{"compound": "one HCl molecule on H-terminated porous monolayer h-BN (free-standing, ten-atom two-fused-ring pore, 8 rim atoms with one H each)", "system": "relaxed defect has inequivalent sides, one taken as the top", "method": "rev-vdW-DF2 on r2SCAN+rVV10 geometries", "remark": "r2SCAN+rVV10 missed its lab check on the few such cases measured", "adsorption energy (in its physisorption well on the upper side on the way in, negative if bound) [eV]": -0.241}